With HSE06 ΔSCF on r2SCAN+rVV10 geometries, we obtain for a surface Hf atom (bonded to 7 O, and to O of the adsorbate; 3.3 Å below the adsorbate-free surface's top heavy atom) beside reacted MeSO3H (split into CH3O3S (on Hf) and H (on O)) on amorphous HfO2 bearing 6.7 OH groups per square nanometer (adsorbed at an areal density of 0.84/nm²) (remark: its lab check passed, but had no case like this; one small patch, and a learned potential made the glass; other products may be lower; less sure for a transition metal in a compound) a ΔBE(Hf 4f7/2) vs. the substrate peak of 0.43 eV.